Calculated properties

Task: estimate the HSE06 result for chalcopyrite CuInTe2(110)/tetragonal CuGaTe2(110).
Answer: valence band step from CuGaTe2 to CuInTe2 -0.02 eV

Q: What does r²SCAN+rVV10 give for I-42d ZnSnSb2(110) on I-42d AgGaTe2(110) (remark: not checked against measurements)?
A: The valence band step from AgGaTe2 to ZnSnSb2 is 0.47 eV and the conduction band step from AgGaTe2 to ZnSnSb2 is -0.09 eV.

Q: What does HSE06 give for I-42d MgGeAs2(110) on P-4m2 AlGaAs2(112) [zincblende (110)], fit 2 (remark: not checked against measurements)?
A: The valence band step from AlGaAs2 to MgGeAs2 is -0.04 eV and the conduction band step from AlGaAs2 to MgGeAs2 is -0.28 eV.

Q: What does r²SCAN+rVV10 with HSE06 band edges give for rhombohedral Ba2BiSbO6(10-14)/tetragonal InGaSb2(112) [zincblende (110)]?
A: The valence band step from InGaSb2 to Ba2BiSbO6 is -1.57 eV and the conduction band step from InGaSb2 to Ba2BiSbO6 is 1.02 eV.